4H-silicon carbide, silicon-site vanadium paired with carbon-site chlorine, 4H polytype, charge +1, spin 3/2, on the quasi-cubic site of C and the quasi-cubic site of Si, about Cs symmetry, nucleus: Si with 3 C at 1.83 to 1.84 Å, 1 Cl at 2.55 Å and 2 Si at 2.61 to 2.63 Å, 4.05 Å from the atom with the most spin
functional: PBEsol on HSE06 geometries
remark: the isotropic part lacks core polarization
isotropic HFCC of ²⁹Si: -31.1 MHz
axial component b of the ²⁹Si hyperfine tensor (A∥ = a + 2b): -14.2 MHz

gas-phase dissociation AsCl2(OiPr) → AsCl2 + OiPr
functional: B2GP-PLYP-D3(BJ)//ωB97X-D3(BJ)
remark: not checked against measurements
dissociation energy at 0 K: 3.33 eV

amorphous HfO2/monolayer MoS2 stack, O atom (bonded to 4 Hf at 2.06 to 2.44 Å; 4.2 Å from the defect's centre; 4.0 Å into the amorphous HfO2 from the other interface) at an O vacancy (charge +2; 6.1 Å into the amorphous HfO2 from the interface) in a stack
functional: PBEsol ΔSCF on HSE06+D3(BJ) geometries
remark: atoms' shifts narrowly missed their lab check; one small model of the interface; includes a wider rearrangement of the stack
O 1s CLS vs. the same atom with the defect absent: 0.81 eV
ΔE_B^initial(O 1s) vs. the same atom without the defect: 0.89 eV
final-state (screening) contribution to the O 1s binding energy shift relative to the same atom in the defect-free structure: -0.08 eV

reaction HOCl + SiH2(GeH3)2 → HCl + SiH(OH)(GeH3)2 in aqueous solution, undissociated molecules at 1 mol/L in pure water, no explicit solvent
functional: PBE0-D3(BJ)/SMD//B3LYP-D4
remark: checked against only a few measurements
reaction Gibbs energy Δ_rG at 25 °C: -311.9 kJ mol⁻¹

(100)-(2×1) Si0.5Ge0.5 with one Cl on each dimer atom, etch step (*Ge)SiCl3 + Cl(g) → *Ge• + SiCl4(g) (Cl• breaking the last Si-Ge back bond, from the Si side; once the site has reacted with 2 Cl2), at a site where one Si atom starts bonded to Cl at 2.07, Cl at 2.07, Cl at 2.09, Cl at 2.68, Ge at 2.55 Å, 1.22 nm² cell
functional: RPBE//r²SCAN+rVV10
remark: not checked against measurements; includes the strain of a crowded layer; one random arrangement of the alloy; other bonds change too; without the halogen atom's spin-orbit coupling
overall reaction energy, separated reactants to separated products: -5.86 eV
energy of reaction from the isolated reactants to the adsorbed products, without desorption: -5.67 eV

rhenium at the coincidence-lattice interface of ruthenium (0001) with the titanium-terminated (111) face of TiN, one solute atom per 1.01 nm², matched at 16:13 surface cells, rotated by 13.9°, TiN strained by 0.3% and 0.3%
functional: PBEsol
remark: not checked against measurements; an idealized interface, with no sites tried inside the TiN
lowest segregation energy, referenced to a substitutional site in bulk Ru (negative values favour segregation): -0.06 eV

gaseous TeCl(OtBu)⁺, doublet, cation of: (tert-butoxo)chlorotellurium
functional: ωB97X-D3(BJ)
Te–Cl interatomic distance: 2.254 angstrom
Te–O interatomic distance: 1.843 angstrom
Cl–Te–O interatomic angle: 105 °

reaction Ru(CH2CHCHCH2)(PhEt)* → Ru(CH2CHCHCH)(PhEt)* + H* on Ru(10-15) precovered with 5.9 O per nm², 1.69 nm² cell, PhEt: ethylbenzene
functional: RPBE//rev-vdW-DF2
remark: the layer rearranges into a higher form than its reference, and a lower one may exist; the search may have missed a lower arrangement of the layer; it binds differently on the clean surface
transition-state energy relative to that on the clean surface, both referenced to the gas phase: 1.72 eV

aqueous conversion of [Y(C2H4NO2)(OH)(H2O)5]⁺ (dodecahedral, singlet, ligand bound by 1 amine N and 1 carboxyl O) to [Y(C2H4NO2)(OH)(H2O)4]⁺ (pentagonal bipyramidal, singlet, ligand bound by 1 amine N and 1 carboxyl O), balanced by liquid water; ligand, in any protonation state: glycinate
functional: r²SCAN-D4/SMD//B3LYP-D4 with no outer waters
remark: not checked against measurements
ΔG⦵ at 25 °C: -1.5 kJ mol⁻¹

elementary step CH3OH* + I* → CH3O* + HI* on Mo(111)
functional: r²SCAN+rVV10//rev-vdW-DF2
remark: not checked against measurements
reaction energy for separately adsorbed reactants and products: 1.42 eV

O vacancy in amorphous In–Si–O with a cation ratio In:Si of 5:1, mean over sites, Fermi level at the conduction band minimum, against ½O2
functional: r²SCAN
remark: a learned potential made the glass; not checked against measurements; some of its traps are shallow in r2SCAN, and may ionise in a larger cell
defect formation energy, q = 0: 3.98 eV

amorphous In-Ga oxide (In:Ga = 1:2), In atom (bonded to 6 O; to 5 O without the defect; 3.08 Å from the defect) at interstitial H (charge -1; as a hydroxyl; nearest metals Ga at 2.3 Å, Ga at 2.5 Å, In at 2.5 Å, Ga at 2.9 Å and In at 3.0 Å)
functional: LAK on r²SCAN geometries
remark: such values missed their lab check, which had only other elements; a learned potential made the glass; metals trap two of the electrons, and in HSE06 such forms are almost never as stable as charge +1; includes a lasting rearrangement of the glass
¹¹⁵In C_Q: -275 MHz

H2O on Rh(111) + 2.5 Me-amd/nm² precoverage, 1.57 nm² cell, Me-amd: N,N'-dimethylacetamidinate
functional: rev-vdW-DF2
max. O-H bond length (adsorbate): 0.99 angstrom

V_O with added N near the a-La2O3/a-SiO2 interface, 0.5 Å into the amorphous La2O3 from interface 1
functional: TASK
remark: one site in one model; shallow levels aren't counted; includes a wider rearrangement of the stack
energetically favored charge state with the Fermi level at the top of the valence band of amorphous La2O3: 2 e
q(E_F = E_CBM), a-La2O3: -1 e

amorphous InGaZnO_x (In/Ga/Zn molar ratio 5/1/6), 12 non-hydroxyl O atoms (those within 4 Å of the defect) at interstitial H (charge -1; as a hydroxyl; nearest metals Zn at 2.4 Å, Zn at 2.4 Å, In at 2.6 Å, In at 2.7 Å and Ga at 3.1 Å)
functional: r²SCAN
remark: not checked against measurements; a learned potential made the glass; it may ionize in a larger cell; metals trap two of the electrons, and in HSE06 such forms are almost never as stable as charge +1; without the cell's charged background, about 0.2 eV higher per unit of positive charge
average O 1s XPS binding-energy shift (initial-state approximation, referenced to the same atoms without the defect): -0.08 eV

H2* → 2 H* on O-precovered Ir(211) (9.1 O/nm²), 1.09 nm² cell
functional: harmonic transition-state theory on rev-vdW-DF2
remark: this method missed its lab check on clean surfaces' barriers; the layer rearranges into a lower form than its reference; the layer has a lower arrangement that the search missed; the search may have missed a lower arrangement of the layer; the saddle is mainly another motion than the bond's breaking
log10 of the reverse rate coefficient in s⁻¹ per surface site at 300 °C, for unit coverages of the reacting species: 7.8

amorphous Ga-Zn oxide (Ga:Zn = 1:1), O atom (neighbours Ga at 1.82 Å (which has 4 O), Ga at 1.83 Å (4 O), Zn at 1.96 Å (4 O)), defect-free, quenched sample 3, 1 eV broadening, energy scale calibrated to ZnO's measured peak
functional: r²SCAN with half a core hole
remark: not checked against measurements; a learned potential made the glass
O K-edge XANES peak height (absolute cross section, peak 1 of 2): 1.24 Mb
O K-edge XANES peak height (absolute cross section, 2nd of 2 peaks): 1.40 Mb

RuSi (space group Pm-3m), in shear on (123) along [-1-11], other stresses relaxed
functional: r²SCAN
elastic strain energy per atom at a shear strain of 1.4%: 1.0 meV atom⁻¹
elastic strain energy per atom at a shear strain of 3.5%: 6.2 meV atom⁻¹
elastic strain energy per atom at a shear strain of 7%: 26.2 meV atom⁻¹
elastic strain energy per atom at a shear strain of 10.5%: 60.4 meV atom⁻¹
elastic strain energy per atom at a shear strain of 14%: 105.3 meV atom⁻¹

amorphous HfO2 bearing 6.7 OH groups per square nanometer, surface Hf atom (bonded to 6 O; 1.7 Å below the adsorbate-free surface's top heavy atom) beside the adsorbed product of the step O-H* + O-Hf(NEtMe)3* → (O)2Hf(NEtMe)2* + HNEtMe (earlier: Hf(NEtMe)4 binds at O-H and loses NEtMe as HNEtMe), coverage 0.84 per nm²
functional: HSE06 ΔSCF on r²SCAN+rVV10 geometries
remark: its lab check passed, but had no case like this; one small patch, and a learned potential made the glass; the product may have lower forms; less sure for a transition metal in a compound
XPS chemical shift of Hf 4f7/2 from the substrate component: -0.03 eV

Zr (space group P63/mmc), Cr migration by the vacancy mechanism, on Zr's site, paired with a vacancy of Zr
functional: PBEsol on r²SCAN geometries
remark: the same calculation in r2SCAN missed its lab check on differences between solutes
activation energy of diffusion with equilibrium vacancies: 2.97 eV
diffusion activation energy at constant vacancy concentration: 0.79 eV

amorphous In-Ga-Zn oxide (In:Ga:Zn = 1:2:1), O atom (bonded to 3 Ga and 1 Zn; 3.05 Å from the defect) at an O vacancy (charge +2; the missing O was bonded to 1 In and 2 Ga; nearest metals In at 2.4 Å, Ga at 2.4 Å, Zn at 2.7 Å, Zn at 2.8 Å and Zn at 3.0 Å)
functional: HSE06 on r²SCAN geometries
remark: such values missed their lab check; a learned potential made the glass
¹⁷O quadrupolar coupling constant C_Q: 3.29 MHz

gaseous Sn(CH2)(CH3)3
functional: ωB97M-V//ωB97X-D3(BJ)
multiplicity of the electronic ground state: 2

nickel (space group Fm-3m), Si solute substituting for Ni at the edge dislocation with Burgers vector 1/2⟨110⟩, Burgers vector 1/2⟨110⟩, line along ⟨112⟩, glide plane (111), one defect per 8.7 Å of line
functional: RPBE
shortest interatomic distance to Si in the bulk crystal: 2.50 angstrom
Lowdin charge of Si, bulk: -0.64 e
Hirshfeld magnetic moment of Si in the bulk: 0.05 Bohr magnetons

VSi2 (space group P6222), free-standing 0.82 nm diameter [0001] nanowire, 27 atoms per repeat, as V9Si18, 300 K, current along the wire
functional: r²SCAN
remark: not checked against measurements; magnetic here, unlike the bulk, perhaps spuriously
ballistic conductance at E − E_F = -0.2 eV: 1.22 G₀
ballistic conductance at E − E_F = -0.1 eV: 1.38 G₀
ballistic conductance at E − E_F = +0.1 eV: 1.36 G₀
ballistic conductance at E − E_F = +0.2 eV: 1.25 G₀

the aqueous cleavage of the Si-C bond of SiF3-CH2OH (a cluster model of a low-k film, as made or after a plasma) by water, 3 further explicit waters, in pure water, associative path
functional: LC-ωPBE-D3(BJ)/SMD//B3LYP-D4
remark: this method missed its lab check; the change with temperature is unreliable
log10(k_Eyring/s⁻¹) per bond at 80 °C in pure water: -7.6
log10(k_Eyring/s⁻¹) per bond at 160 °C in pure water: -5.4

orthorhombic lead zirconium oxide, point defect Ru_Zr
functional: r²SCAN
Bader charge of the Ru atom in charge state -2: 1.19 e

single Ir atom adsorbed on Au(111) at a biaxial strain of −1.5%
functional: RPBE
remark: the same calculation in r2SCAN+rVV10 missed its lab check on metal adatoms; functionals disagree on its spin
E_ads (vs. isolated atom, negative = bound): -2.990 eV

amorphous GeS2, reaction S-S + H2O → S-OH + H-S of one molecule with one S-S bond, mean over 3 typical bonds
functional: PBE0-D3(BJ) on r²SCAN+rVV10 geometries
remark: the same calculation in r2SCAN+rVV10 missed its lab check on reaction energies; a learned potential made the glass; many such bonds gave no path
reaction energy relative to the gas-phase molecule and the pristine glass (negative = exothermic): 0.74 eV

metal–insulator–metal stack of o-Hf0.5Zr0.5O2 and two W(001) contacts, enriched in oxygen by 6.0 atoms per nm², W atom (bonded to 2 O at 2.08 to 2.11 Å and 8 W at 2.74 to 3.40 Å; 2.4 Å from the defect's centre; in the electrode's outer plane that the polarization points towards) at an O vacancy (2.1 Å into the orthorhombic Hf0.5Zr0.5O2 from the electrode's outer plane that the polarization points towards) in a stack
functional: r²SCAN ΔSCF
remark: atoms' shifts narrowly missed their lab check; one small model of the interface; the stack has a lower, rebuilt form
W 4f CLS vs. the same atom with the defect absent: -0.17 eV

gas-phase dissociation Y(allyl)3 → Y(allyl)2 + allyl
functional: B2GP-PLYP-D3(BJ)//ωB97X-D3(BJ)
remark: not checked against measurements
dissociation energy at 0 K: 3.25 eV

SiO2(101) (α-cristobalite, 4.9 single silanols/nm²), band of the torsion of OH bonded to Hf (one mode per cell) at the reacting site before the step Hf-O-H* + InMe3 → Hf-O-InMe2* + CH4 (earlier: HfCl4 binds at O-H and loses Cl as HCl, then H2O replaces the grafted group's Cl with OH, releasing HCl (three times)), 1.6 nm² cell
functional: PBEsol
remark: such values missed their lab check in r2SCAN+rVV10; less sure, as it couples to atoms that were held
band position (harmonic approximation): 419 cm^-1

o-ZrO2 (Pca2₁, polar), (011) film at +3% biaxial strain, uniform polarization reversal through the tetragonal structure
functional: r²SCAN+rVV10
remark: this method missed its lab check; the tetragonal structure is distorted; real films switch at far lower fields
intrinsic coercive field from the maximum slope of the switching path, forward: 8.8 MV/cm
intrinsic coercive field for backward switching, from the steepest slope of the energy path: 8.8 MV/cm